Simulation summary

r2SCAN gives NiPd3Au3Al (C222) an atomic volume of 15 A^3/atom.
PBEsol gives Mg2KAlTe4 (No. 121) (remark: doubtful: it relaxed to a cell whose proportions differ from the given one's by over 8%) an electron band mass of 0.18 m_e.
PBEsol gives CsVCl6 (No. 12) a heat of formation of -1.3 eV per atom.
EAM (force field) predicts that TaNi5 (No. 189) has a lowest ω_opt(Γ) (< 0 if imaginary) of 131.7 1/cm.
WC gives Ti2CuAl2 (No. 107) (+1% biaxial strain parallel to (001)) an electronic density of states near the Fermi level (within about 0.2 eV) of 0.675 states/eV per atom.
r2SCAN predicts that In2ScN3 (No. 156) has a calculated bandgap of 1.0 eV.
QSGW gives AsSeBr (No. 186) a calculated bandgap of 2.0 eV.
r2SCAN gives GeSb2Te4 (R-3m) (+1.5% biaxial strain in the (0001) plane) an atomic volume of 30 A^3/atom.
PBEsol gives Lu3O4Br (No. 123) an atomic volume of 16 A^3/atom.
optPBE-vdW predicts that FeCdIn5 (No. 40) has a magnetic moment of 0.3 μB/atom.
revTPSS gives SiSn (I-4m2) (remark: doubtful: it includes the strain energy of another functional's geometry) a heat of formation of 0.2 eV per atom.
r2SCAN gives In2VF6 (No. 12) (opposite spins on successive (001) layers) a maximum local spin moment of 1.110 Bohr magnetons.